Relaxed structures from a DFT study of interstitial H near the interface of pseudomorphic In0.5Ga0.5As on InP(001)

They can include metastable forms and reference structures, such as a clean host or a free molecule. Learned potentials proposed many of the starting structures, and made any amorphous part.

A periodic cell (As112Ga48HIn144P80, charge -1), relaxed in HSE06:
385
Lattice="11.8138 11.8138 0 -11.8138 11.8138 0 0 0 35.5036" pbc="T T T"
As -1.536 1.569 0.746
As 1.534 4.339 0.744
As -7.443 7.476 0.746
As -1.535 7.475 0.744
As 4.372 7.477 0.745
As -4.372 10.246 0.744
As 1.536 10.246 0.745
As 7.441 10.247 0.746
As -7.444 13.383 0.744
As -1.535 13.383 0.745
As 4.372 13.383 0.746
As -4.373 16.155 0.745
As 1.535 16.153 0.746
As 7.442 16.152 0.746
As -1.536 19.291 0.746
As 1.534 22.061 0.745
In -0.001 0.001 2.182
Ga -2.954 2.954 2.231
Ga 2.952 2.954 2.229
In -5.907 5.907 2.18
In -0.001 5.907 2.18
In 5.907 5.909 2.181
Ga -8.862 8.862 2.229
Ga -2.954 8.86 2.227
Ga 2.954 8.862 2.23
Ga 8.859 8.862 2.231
In -5.909 11.814 2.177
In 0 11.815 2.179
In 5.906 11.815 2.182
Ga -2.954 14.769 2.228
Ga 2.953 14.768 2.23
In -0.001 17.722 2.18
As -1.597 4.454 3.673
As 4.308 4.455 3.671
As -4.31 7.361 3.67
As 1.596 7.361 3.671
As -7.505 10.362 3.67
As -1.597 10.36 3.668
As 4.309 10.361 3.674
As 10.215 10.362 3.674
As -10.217 13.269 3.672
As -4.312 13.269 3.667
As 1.596 13.268 3.672
As 7.503 13.268 3.674
As -1.599 16.268 3.671
As 4.309 16.267 3.672
As -4.311 19.176 3.674
As 1.596 19.176 3.671
In -0.001 2.954 5.123
In -5.908 8.861 5.118
In -0.001 8.861 5.119
In 5.906 8.862 5.124
In -5.909 14.768 5.119
In -0.001 14.769 5.12
In 5.906 14.768 5.123
In -0.001 20.675 5.122
Ga -2.954 5.909 5.162
Ga 2.952 5.908 5.161
Ga -8.86 11.815 5.161
Ga -2.956 11.814 5.153
Ga 2.952 11.815 5.163
Ga 8.859 11.815 5.166
Ga -2.955 17.721 5.162
Ga 2.952 17.722 5.16
As -4.323 4.425 6.609
As 1.584 4.425 6.609
As -1.584 7.393 6.608
As 4.32 7.391 6.609
As -10.228 10.331 6.608
As -4.324 10.333 6.602
As 1.582 10.329 6.608
As 7.49 10.331 6.613
As -7.492 13.3 6.609
As -1.589 13.295 6.6
As 4.321 13.299 6.611
As 10.229 13.3 6.612
As -4.325 16.236 6.607
As 1.583 16.239 6.606
As -1.586 19.205 6.609
As 4.322 19.205 6.606
In 0.003 0.001 8.081
Ga -2.955 2.957 8.083
Ga 2.953 2.956 8.083
In -5.909 5.908 8.081
In 0.001 5.909 8.082
In 5.905 5.907 8.081
Ga -8.86 8.86 8.078
Ga -2.955 8.866 8.074
Ga 2.952 8.861 8.082
Ga 8.86 8.86 8.084
In -5.906 11.815 8.078
In -0.007 11.814 8.075
In 5.905 11.816 8.087
Ga -2.956 14.761 8.074
Ga 2.951 14.77 8.079
In -0.001 17.722 8.081
As -1.591 4.434 9.547
As -4.318 7.394 9.539
As -7.495 10.337 9.542
As -1.594 10.337 9.546
As 4.311 10.337 9.548
As 10.226 10.338 9.544
As -10.222 13.294 9.548
As -4.319 13.292 9.548
As 1.581 13.293 9.537
As 7.497 13.297 9.548
As -1.592 16.232 9.535
As 4.315 16.244 9.547
As -4.319 19.195 9.546
As 1.592 19.2 9.545
As 4.314 4.432 9.55
As 1.591 7.385 9.55
In -0.002 2.955 11.024
Ga -2.957 5.92 11.008
Ga 2.956 5.912 11.027
In -5.909 8.862 11.021
In -0.004 8.859 11.021
In 5.911 8.867 11.022
Ga -8.857 11.812 11.013
Ga -2.955 11.815 11.017
Ga 2.942 11.821 11.009
Ga 8.858 11.812 11.014
In -5.913 14.766 11.025
In -0.001 14.768 11.02
In 5.897 14.762 11.027
Ga -2.953 17.704 11.002
Ga 2.952 17.721 11.016
In -0.002 20.671 11.021
As 1.584 4.441 12.489
As -4.326 4.457 12.467
As -1.584 7.372 12.489
As 4.324 7.382 12.493
As -10.226 10.349 12.478
As -4.324 10.347 12.487
As 1.579 10.346 12.481
As 7.502 10.345 12.475
As -7.499 13.283 12.491
As -1.586 13.283 12.487
As 4.311 13.268 12.476
As 10.224 13.29 12.485
As -4.327 16.252 12.485
As 1.584 16.254 12.486
As -1.585 19.16 12.457
As 4.32 19.19 12.486
Ga -2.939 3.002 13.923
Ga -8.863 8.864 13.936
Ga -2.954 8.859 13.937
Ga 2.947 8.868 13.945
Ga -2.955 14.77 13.936
Ga 2.959 14.762 13.926
Ga -2.93 20.657 13.919
In 0.024 0.029 13.972
Ga 2.943 2.953 13.951
In -5.908 5.907 13.98
In 0 5.902 13.992
In 5.912 5.913 13.989
In -5.91 11.816 13.98
In 0.002 11.814 13.979
In 5.923 11.812 13.99
In -0.001 17.724 13.976
As -1.575 4.402 15.443
As 4.307 4.409 15.425
As -4.31 7.407 15.425
As 1.596 7.405 15.427
As -7.507 10.315 15.425
As -1.596 10.313 15.425
As 4.295 10.315 15.425
As -4.312 13.317 15.425
As 1.597 13.319 15.423
As 7.471 13.414 15.364
As -1.595 16.221 15.425
As 4.308 16.219 15.423
As -4.306 19.222 15.428
As 1.598 19.222 15.426
As -1.51 22.065 15.357
H 7.333 10.437 15.495
As -10.232 13.339 15.451
Ga 8.373 11.352 16.388
Ga -2.955 5.896 16.865
Ga 2.934 5.889 16.878
In -5.911 8.858 16.918
In 0.001 8.857 16.922
In 5.916 8.879 16.932
Ga -8.875 11.813 16.865
Ga -2.954 11.814 16.867
Ga 2.949 11.809 16.862
In -5.912 14.77 16.922
In 0.002 14.77 16.917
In 5.914 14.791 16.936
Ga -2.959 17.722 16.862
Ga 2.956 17.721 16.859
In 0.024 20.676 16.947
In -0.084 2.874 17.014
As 10.121 13.049 18.235
As 1.509 4.498 18.343
As 4.358 7.279 18.34
As 4.38 13.193 18.347
As -4.347 4.516 18.376
As -1.535 7.287 18.352
As -4.373 10.429 18.351
As 1.535 10.429 18.356
As -10.287 10.457 18.377
As -7.449 13.201 18.352
As -1.534 13.2 18.352
As -4.372 16.337 18.354
As 1.54 16.336 18.352
As -1.539 19.107 18.356
As 4.37 19.104 18.355
As 7.419 10.387 18.45
In -0.065 0.094 19.903
In -2.869 2.893 19.859
In 2.942 2.959 19.91
In 5.898 5.913 19.95
In -8.866 8.871 19.904
In -2.952 8.858 19.905
In 2.959 8.852 19.903
In -2.954 14.769 19.908
In 2.963 14.763 19.901
In -5.897 5.903 19.951
In 0.003 5.898 19.956
In -5.911 11.818 19.951
In 0.001 11.813 19.956
In 5.906 11.831 19.987
In 0.001 17.723 19.951
In -2.93 20.667 19.953
P 1.467 1.497 21.407
P -1.474 4.406 21.406
P -4.436 7.408 21.41
P 1.47 7.406 21.408
P 7.377 7.391 21.421
P -7.376 10.317 21.409
P -1.473 10.316 21.409
P 4.427 10.315 21.416
P -4.437 13.312 21.408
P 1.474 13.313 21.407
P 7.395 13.334 21.408
P -7.377 16.223 21.408
P -1.469 16.223 21.408
P 4.439 16.223 21.406
P 1.473 19.22 21.407
P -1.442 22.148 21.411
In 0.003 2.959 22.893
In -2.951 5.902 22.855
In 2.953 5.907 22.86
In -5.906 8.862 22.899
In 0 8.859 22.899
In 5.907 8.86 22.899
In -8.866 11.816 22.855
In -2.954 11.814 22.862
In 2.949 11.812 22.867
In 8.861 11.812 22.851
In -5.909 14.767 22.899
In 0.003 14.767 22.897
In 5.917 14.769 22.895
In -2.954 17.713 22.87
In 2.956 17.721 22.856
In 0.006 20.684 22.897
P -4.424 4.442 24.359
P 1.483 4.439 24.359
P -1.484 7.376 24.355
P 4.424 7.376 24.357
P -10.325 10.345 24.361
P -4.425 10.345 24.358
P 1.477 10.344 24.36
P 7.391 10.345 24.354
P -7.39 13.282 24.355
P -1.481 13.284 24.356
P 4.426 13.286 24.352
P 10.333 13.285 24.351
P -4.426 16.244 24.362
P 1.484 16.252 24.355
P -1.478 19.191 24.353
P 4.426 19.19 24.355
In -0.001 0.003 25.822
In -2.95 2.953 25.821
In 2.954 2.954 25.825
In -5.906 5.909 25.827
In 0 5.908 25.825
In 5.907 5.907 25.826
In -8.857 8.861 25.827
In -2.953 8.86 25.826
In 2.953 8.86 25.826
In 8.862 8.86 25.821
In -5.908 11.815 25.827
In -0.002 11.814 25.829
In 5.908 11.815 25.822
In -2.952 14.764 25.829
In 2.956 14.767 25.823
In 0.001 17.722 25.824
P 1.476 1.477 27.301
P -1.475 4.431 27.301
P 4.432 4.43 27.303
P -4.431 7.385 27.303
P 1.475 7.385 27.303
P 7.384 7.384 27.3
P -7.38 10.337 27.304
P -1.477 10.337 27.304
P 4.432 10.339 27.3
P 10.339 10.338 27.299
P -4.431 13.289 27.305
P 1.476 13.292 27.301
P 7.383 13.291 27.299
P -1.474 16.244 27.301
P 4.432 16.245 27.301
P 1.477 19.197 27.302
In 0 2.954 28.77
In -2.953 5.907 28.772
In 2.953 5.907 28.772
In -5.906 8.861 28.774
In 0 8.861 28.773
In 5.908 8.861 28.769
In -8.861 11.815 28.772
In -2.954 11.813 28.776
In 2.954 11.814 28.771
In 8.86 11.814 28.768
In -5.907 14.768 28.773
In 0.001 14.768 28.772
In 5.908 14.767 28.769
In -2.953 17.721 28.771
In 2.954 17.721 28.772
In 0 20.675 28.769
P -1.482 1.484 30.245
P -4.425 4.423 30.246
P 1.482 4.423 30.247
P -7.389 7.391 30.248
P -1.482 7.391 30.248
P 4.426 7.392 30.246
P -10.332 10.33 30.246
P 1.483 10.331 30.247
P 7.389 10.331 30.245
P -7.389 13.298 30.248
P -1.481 13.299 30.248
P 4.426 13.298 30.246
P -4.424 16.238 30.247
P 1.482 16.237 30.248
P -1.481 19.205 30.246
P -4.425 10.33 30.251
In -0.001 0.001 31.698
In -2.953 2.953 31.735
In 2.953 2.954 31.737
In -5.907 5.907 31.7
In 0 5.907 31.7
In 5.907 5.908 31.699
In -8.861 8.861 31.736
In -2.953 8.86 31.738
In 2.954 8.861 31.736
In 8.86 8.861 31.735
In -5.908 11.815 31.701
In 0.001 11.815 31.7
In 5.907 11.814 31.698
In -2.953 14.768 31.737
In 2.954 14.767 31.736
In 0 17.722 31.699
P -1.471 4.451 33.193
P 4.436 4.453 33.194
P -4.436 7.362 33.194
P 1.471 7.363 33.194
P -7.379 10.359 33.194
P -1.47 10.359 33.195
P 4.437 10.359 33.194
P 10.342 10.359 33.194
P -10.344 13.27 33.193
P -4.436 13.271 33.194
P 1.471 13.27 33.194
P 7.378 13.269 33.194
P -1.471 16.267 33.194
P 4.436 16.265 33.195
P -4.436 19.178 33.193
P 1.47 19.177 33.195
In -0.001 2.953 34.645
In -5.908 8.86 34.645
In 0.001 8.861 34.645
In 5.907 8.861 34.645
In -5.907 14.769 34.645
In 0 14.768 34.645
In 5.907 14.767 34.646
In -0.001 20.675 34.645
In -2.954 5.906 34.692
In 2.954 5.908 34.692
In -8.862 11.814 34.691
In -2.953 11.815 34.692
In 2.954 11.814 34.692
In 8.86 11.814 34.692
In -2.954 17.723 34.692
In 2.953 17.721 34.692
